Calculated properties

| formula | system | method | remark | result |
|---|---|---|---|---|
| pristine NiAl(110) | surface Ni atom (bonded to 6 Al and 4 Ni, and to C of the adsorbate; 0.1 Å below the adsorbate-free surface's top heavy atom; one of 2 alike) beside intact adsorbed CH3, areal coverage of 1.08 per square nanometer | PBEsol ΔSCF on r²SCAN+rVV10 geometries | its lab check passed, but had no case like this | E$_{B}$(Ni 2p3/2) (E$_{F}$ = 0, calibrated to one experimental line) 852.57 eV; ΔBE(Ni 2p3/2) vs. the substrate peak -0.30 eV |
| bare NiSi(010), in the setting Pnma, whose b is the shortest axis | surface Ni atom (bonded to 6 Si, and to Zn of the adsorbate; 1.4 Å below the adsorbate-free surface's top heavy atom) beside reacted ZnEt2 (split into C2H5Zn (on Ni and Si) and C2H5 (on Si)), coverage 0.44 per nm² | r²SCAN ΔSCF on r²SCAN+rVV10 geometries | its lab check passed, but had no case like this; the thin slab distorts; the surface is metastable, as it has a lower form; its calibration, in a metal, may not carry over; other products may be lower | E$_{B}$(Ni 2p3/2) (E$_{F}$ = 0, calibrated to one experimental line) 853.44 eV |